Simulation summary

We ran r2SCAN+U on orthorhombic chromium vanadate (No. 63) and found that its maximum sphere-projected spin moment is 2.38 μB, its mean spin splitting ⟨ΔEs⟩ of the filled bands (topmost 1 eV) is 0.021 eV, its average spin splitting within 1 eV above the conduction band minimum is 0.039 eV and its E(best non-AM order) − E(best AM order) is 2.2 meV per magnetic atom. Measurements on it find an ordered moment of 2.1 μB (for Cr, 4.2 K).
When monoclinic Ti8NiSb2 (No. 12) is calculated with r2SCAN meta-GGA, the maximum sphere-projected spin moment is 0.68 μB.
When cubic CrF3 (chromium(III) fluoride) (No. 221) is calculated with r2SCAN+U, the maximum sphere-projected spin moment is 2.39 μB. Measurements on CrF3 (R-3c) find an ordered moment of 3 μB (for Cr, 4.2 K).
When triclinic C14H28Eu2N4O24 (No. 2) is calculated with r2SCAN+rVV10, the maximum sphere-projected spin moment is 5.97 μB.